DFT results

Compound & Case & Method & Remark & Lattice constant a [Å] & Lattice constant b [Å] & Lattice constant c [Å] & Volume per formula unit [Å³] & Mean bond angle at the anions that join octahedra [degrees] \\
\hline
perovskite phase of BaSnO3 & biaxially strained (001) film, ε = -2%, space group I4/mcm, pseudo-cubic frame with a ≤ b & DFT (PBEsol) & not checked against measurements & 4.040 & 4.040 & 4.195 & 68.46 & 171.4 \\